{"formula": "Hf3Co3Ga", "sg": "Cmcm", "xc": "WC", "mean density of states in a window of roughly ±0.4 eV centred on E_F [states/eV per atom]": 0.824}